Calculated properties

La2ScRhPd2Sn3 [#38] by DFT (r2SCAN) → volume-normalised absorption cross-section of a small spherical particle in water over 400–700 nm 13 μm²/μm³, volume-normalised absorption cross-section of a small spherical particle in water over 700–1350 nm 4.1 μm²/μm³